GGA-PBEsol gives Sr3Ti2ZrO9 in P-3m1 a mh* (harmonic average over directions) of 1.175 m₀, a G_Hill of 104.6 GPa, a Young's modulus (Voigt–Reuss–Hill average) of 262.0 GPa, a single-crystal elastic constant C11 of 312.4 GPa and a single-crystal elastic constant C12 of 107.2 GPa.

HSE06 gives Ni2CuAl in I-4m2 a density of electronic states g(E) within roughly 0.2 eV on either side of the Fermi level of 0.311 states/eV per atom and an average Fermi velocity of 7.965 10⁵ m/s.

DSH predicts that Li2SnO3 in Cmmm, orthorhombic (ε_[100] = +2.4%, uniaxial) has a theoretical minimum direct band gap of 5.915 eV.

rMGGAC gives ZrPtGe in F-43m, cubic (P = 4.5 GPa) a theoretical minimum direct band gap of 2.095 eV.

r²SCAN predicts that K4SiGeP4 in I222 (-2% uniaxial strain along [001]) has an εs of 9.6.

r2SCAN-L predicts that Cu3Au2Sn in C2/m has a density of electronic states g(E) within roughly 0.2 eV on either side of the Fermi level of 0.305 states/eV per atom.

HSE03 gives Mn2CoSn in F-43m, cubic (ε_[111] = +2.4%, uniaxial) a volume of 15.5 Å³/atom.

MACE-MPA-0 (machine-learned potential) gives Mg3InGaO6 in R3m, rhombohedral a lowest optical-branch frequency at the BZ center (negative for an imaginary mode) of 58.56 cm^-1.